## InAl4P3Sb2 (space group R3m, rhombohedral), Ga_In center, substituted fraction x = 1/4
optB88-vdW results
remark: doubtful: it includes the strain energy of another functional's geometry
energy of substitution: -0.2 eV

## Sr5N2S2 (space group C2/m), (110) surface, 13.4 Å film
DFT (LDA) results
ionization energy: 3.5 eV

## CaZn2Sb2 (space group Amm2, orthorhombic), (110) surface plane, film 12.2 angstroms in thickness
optPBE-vdW results
remark: doubtful: the cells may differ in a second way, such as a distortion that only some of them made, so their differences needn't come from the stated change
electron affinity χ: 3.8 eV

## TaNbCN (space group P6_3mc, hexagonal), Nb_Ta^× center, 32-atom supercell
TM results
electronic DOS in a window of about ±0.4 eV centered on the Fermi energy: 0.314 states/eV per atom

## scheelite-type BaWO4 (space group I41/a), Hf substituting for W, 1 in 4
hybrid DFT (HSE06) results
theoretical maximum bandgap in the neighbourhood of the Fermi energy: 3.784 eV
theoretical energy gap between occupied and unoccupied states: 1.538 eV
net spin magnetic moment per cell: 2 μ_B
largest on-site spin moment: 0.668 μ_B

## Cu3ZnAl2 (space group Imma, orthorhombic), v_Cu^× center (14-fold site), 24-atom supercell, elemental reference states
DFT (LDA) results
remark: doubtful: it includes the strain energy of another functional's geometry
E_form: 0.6 eV

## IrBiO4 (space group P21/c)
r2SCAN+D3(BJ) results
volume per atom: 12 Å³/atom

## CoAl (space group P2_13, cubic), (001) surface plane, film 6.8 angstroms in thickness
DFT-PBEsol results
work function: 4.5 eV

## 3C-SiC (space group F-43m), Nb substituting for Si, 1 in 27
DFT-PBEsol results
theoretical maximum bandgap in the neighbourhood of the Fermi energy: 1.280 eV
theoretical energy gap between occupied and unoccupied states: 0.000 eV
expt.: undoped SiC (3C, F-43m): band gap = 2.2 eV (bulk)

## Mn3FeCo2Ni10 (space group Fmmm, orthorhombic), Ti_Mn center (site 1 of 2), substituted fraction x = 1/6
DFT (r2SCAN) results
remark: doubtful
lattice parameter a: 7.127 Å
b lattice parameter: 9.992 Å
c lattice constant: 10.00 Å
mean distance between the dopant and its 12 nearest neighbours: 2.516 Å
volume change per atom: 0.235 %

## HfZrAg (space group P4/nmm), (100) surface, 6.2 Å film
hybrid DFT (HSE06) results
theoretical band-gap energy: 0.0 eV

## NiCu3Al6 (space group P3m1, trigonal), (11-20) surface plane, film 4.1 angstroms in thickness
DFT-PBEsol results
E_surf: 1.4 J/m2

## InGa5N5Sb (space group P3m1, trigonal), v_N^× center (site 1 of 5), 36-atom supercell
r2SCAN-L results
electronic DOS in a window of about ±0.4 eV centered on the Fermi energy: 0.098 states/eV per atom

## Ti4CuBi2 (space group I4/mcm, tetragonal), (101) surface plane, film 10.9 angstroms in thickness
hybrid DFT (HSE06) results
theoretical band-gap energy: 0.0 eV

## ordered Sn0.375Ge0.4375Si0.1875 (space group Pm, monoclinic), Ge_Sn^× center (site 3 of 6), 32-atom supercell, elemental reference states
SCAN results
remark: doubtful: it includes the strain energy of another functional's geometry
E_form: -0.3 eV

## Ca6AuAg (space group I4/mmm, tetragonal), H_i^× center, 32-atom supercell
HISS results
electronic DOS in a window of about ±0.4 eV centered on the Fermi energy: 0.679 states/eV per atom

## InAl3N4 (space group Amm2), neutral Al vacancy (site 2 of 2), 32-atom cell
AM05 results
net spin magnetic moment per cell: 3.001 μ_B
largest on-site spin moment: 0.491 μ_B

## Ca2LaAg2Ge2, (11-20) film, about 11 Å thick (on the ordered crystal's own axes), with Li for the outermost Ag
DFT (r2SCAN) results
work function: 2.9 eV

## Ni7SiAl8 (space group Fd-3m, cubic), widely separated impurity pair
HSE03 results
remark: doubtful: it includes the strain energy of another functional's geometry
energy change ΔE on forming the pair from isolated defects: 0.471 eV

## Heusler YPd2Sn, (110) surface plane, film 9.5 angstroms in thickness
r2SCAN+SOC results
work function: 3.4 eV

## Sr2AsI (space group R-3m, rhombohedral), Bi_Sr center, substituted fraction x = 1/14
AM05 results
net spin magnetic moment per cell: 0.994 μ_B
largest on-site spin moment: 0.278 μ_B

## Zn2Ti3O8 (space group C2/m, monoclinic), Cd_Zn center, substituted fraction x = 1/4
hybrid DFT (HSE06) results
energy of substitution: 0.8 eV

## CaMgAl4 (space group F-43m), Cd substituting for Al, 3.12% Cd
DFT (LDA) results
electronic DOS in a window of about ±0.4 eV centered on the Fermi energy: 0.508 states/eV per atom

## NbIr (space group P4/mmm, tetragonal), Cd_Ir center, substituted fraction x = 1/16
DFT-PBEsol results
electronic DOS in a window of about ±0.4 eV centered on the Fermi energy: 0.763 states/eV per atom

## Li2TaBiO6 (space group R3), Hf substituting for Ta, 1 in 7
DFT (r2SCAN) results
net spin magnetic moment per cell: 1 μ_B
largest on-site spin moment: 0.053 μ_B

## BaNiSb (space group P2_13, cubic), (001) surface plane, film 13.6 angstroms in thickness
HSEsol results
theoretical band-gap energy: 0.0 eV

## Cu2CdSiSe3Te (space group Cm), (010) surface, 12.3 Å film
HSEsol results
theoretical band-gap energy: 2.0 eV

## Au4Cu (space group I4/mmm)
SOGGA results
electronic DOS in a window of about ±0.2 eV centered on the Fermi energy: 0.279 states/eV per atom

## Cu3VS3Te (space group R3m, rhombohedral)
hybrid DFT (HSE06) results
theoretical maximum bandgap in the neighbourhood of the Fermi energy: 1.668 eV
theoretical energy gap between occupied and unoccupied states: 1.668 eV

## Ir2NiO6 (space group P42/mnm)
HSE12s results
net magnetic moment μ: 0.2 μB/atom

## AlB2P2As (space group C2, monoclinic), Sb_P center (next to 2 Al and 2 B), substituted fraction x = 1/12
hybrid DFT (HSE06) results
energy of substitution: 1.6 eV

## rock-salt ScN (space group Fm-3m), Ge substituting for Sc, 1 in 27
DFT-PBEsol results
energy of substitution: 5.1 eV